Simulation summary

Compound  Symmetry  Theory  Result
As₄GaIn₃  R3̄m  r2SCAN  mass density 6.739 g cm⁻³; mean nearest-neighbour (NN) spacing 2.780 Å; cell length a 3.959 Å; lattice constant c 38.87 Å; average of the 6 shortest interatomic distances from the As site 2.803 Å
As₄BePb₂Zn  Ama2  r2SCAN  mass density 6.555 g cm⁻³; mean nearest-neighbour (NN) spacing 2.406 Å; cell length a 8.227 Å; b 8.245 Å; lattice constant c 11.78 Å